compound & symmetry & measured & theory & remark & calculated electronic band gap [eV] \\
\hline
MgTiTeO6 & P321 & - & r2SCAN & - & 3.0 \\
Lu(NH2)3 & R-3c & - & HSE06 & - & 4.8 \\
Co4Ni16OsPt19 & I4/m & - & r2SCAN & - & 0.0 \\
luzonite-type Ga3AlAs4 & - & Ga0.75Al0.25As (alloy, F-43m): band gap 1.81 eV (film, 300 K, direct, reflectivity) & HSE06 & - & 1.7 \\
InPaO4 & C2/c & - & HSE06 & - & 4.6 \\
Ba2HfTiO6 & Fm-3m & BaHf0.5Ti0.5O3 (alloy, amorphous): optical gap 4.6 eV (film, spectroscopic ellipsometry) & r2SCANh & - & 3.8 \\
CsCaGaTe3 & Cmcm & - & HSE06+D3 & - & 1.4 \\
MnNi2 & C2/m & - & r2SCAN & - & 0.0 \\
CsLi17Nb18O36 & Pm & - & r2SCAN & - & 0.0 \\
GaCl & Cmcm & - & HSE06 & - & 2.0 \\
SmLuO2I2 & P4mm & - & r2SCAN & 4f levels left out & 3.7 \\
BiHf8Zr7O32 & Cmm2 & - & r2SCAN & - & 1.4 \\